According to DFT-r2SCAN, substitutional V on the Si site at a perfect 60° dislocation in Si (silicon) (space group Fd-3m, No. 227) (Burgers vector 1/2⟨110⟩, line along ⟨110⟩, glide plane (111), core structure: glide set, with a 5/7 ring and its core atoms paired along the line, one defect per 15.4 Å of line) (remark: this method missed its lab check) has a segregation energy to the dislocation for charge state 0, sign chosen so that positive means attraction of 1.53 eV.

According to RPBE on PBEsol geometries, Ru on W's site at the ⟨100⟩ edge dislocation in W (space group Im-3m) (Burgers vector ⟨100⟩, line along ⟨011⟩, glide plane (011), one defect per 8.9 Å of line) (remark: the same calculation in r2SCAN missed its lab check) has an Eb to the dislocation, positive if attractive of 1.54 eV.

According to HSE06 on r²SCAN geometries, Si_P at the P core of the 30° Shockley partial dislocation in InP (indium phosphide) (space group F-43m, No. 216) (Burgers vector 1/6⟨112⟩, line along ⟨110⟩, glide plane (111), core structure: glide set, with its core atoms paired along the line, one defect per 16.7 Å of line) (remark: the same calculation in r2SCAN missed its lab check in Si; includes the potential of a charged line, which depends on the cell) has a defect–dislocation interaction energy, attraction counted as positive, Fermi energy 0.55 eV above the valence band edge of 0.73 eV and a defect–dislocation interaction energy, attraction counted as positive, Fermi energy 1.29 eV above the valence band edge of 0.73 eV.

According to dielectric-dependent r²SCAN hybrid on r²SCAN geometries, interstitial Be at the As core of the 90° Shockley partial in GaAs (space group F-43m) (Burgers vector 1/6⟨112⟩, line along ⟨110⟩, glide plane (111), core structure: glide set, with the double-period reconstruction, one defect per 16.0 Å of line) (remark: the same calculation in r2SCAN missed its lab check in Si; includes the potential of a charged line, which depends on the cell) has a binding energy to the dislocation (positive = attractive) for a mid-gap Fermi level, charge state -2 at the core and +2 in the bulk of 2.12 eV.

According to HSE06 on r²SCAN geometries, Li interstitial at the P-core 30° Shockley partial dislocation in GaP (gallium phosphide) (space group F-43m, No. 216) (Burgers vector 1/6⟨112⟩, line along ⟨110⟩, glide plane (111), core structure: glide set, with its core atoms paired along the line, one defect per 15.4 Å of line) (remark: the same calculation in r2SCAN missed its lab check in Si; includes the potential of a charged line, which depends on the cell) has a binding energy to the dislocation (positive = attractive) for a mid-gap Fermi level, charge state -1 at the core and +1 in the bulk of 0.69 eV and a segregation energy to the dislocation for charge state +1, sign chosen so that positive means attraction of -0.05 eV.

At the DFT-r2SCAN level, interstitial Li at the C-core 90° Lomer dislocation in SiC (silicon carbide) (space group F-43m, No. 216) (Burgers vector 1/2⟨110⟩, line along ⟨110⟩, glide plane (001), core structure: 5/7 ring, one defect per 12.3 Å of line) (remark: this method missed its lab check in Si; the crystal between the cell's cores is strongly sheared) shows a segregation energy to the dislocation for charge state +1, sign chosen so that positive means attraction of 1.50 eV.

At the DFT-PBEsol level, Re solute substituting for Ta at the 71° mixed dislocation with Burgers vector 1/2⟨111⟩ in Ta (tantalum) (space group Im-3m, No. 229) (b = 1/2⟨111⟩, ξ ∥ ⟨111⟩, (110) glide plane, defect repeated periodically every 8.5 Å along the line) (remark: the same calculation in r2SCAN missed its lab check) shows an Eb to the dislocation, positive if attractive of 0.07 eV.

According to dielectric-dependent r²SCAN hybrid on r²SCAN geometries, C-site Co impurity at the 30-degree Shockley partial dislocation in C (carbon) (space group Fd-3m, No. 227) (Burgers vector 1/6⟨112⟩, line along ⟨110⟩, glide plane (111), core structure: glide set, with its core atoms paired along the line, one defect per 10.1 Å of line) (remark: the same calculation in r2SCAN missed its lab check in Si) has a binding energy to the dislocation (positive = attractive) for a mid-gap Fermi level, charge state -1 at the core and 0 in the bulk of 2.71 eV.

At the r²SCAN on PBEsol geometries level, Sc substituting for Zr at an ⟨a⟩-type edge dislocation on the prismatic plane in Zr (zirconium) (space group P6_3/mmc, No. 194) (b = 1/3⟨11-20⟩, line direction [0001], slip plane (1-100), one defect per 10.2 Å of dislocation line) (remark: this method missed its lab check in other metals; only the best place tried, as it's hardly bound or is repelled) shows an Eb to the dislocation, positive if attractive of 0.00 eV.

At the DFT-PBEsol level, titanium replacing niobium at the pure screw (1/2)⟨111⟩ dislocation in Nb (niobium) (space group Im-3m, No. 229) (Burgers vector b = 1/2⟨111⟩, ξ = ⟨111⟩, linear defect density of 1 per 8.5 Å) (remark: the same calculation in r2SCAN missed its lab check in other metals) shows an Eb to the dislocation, positive if attractive of 0.14 eV.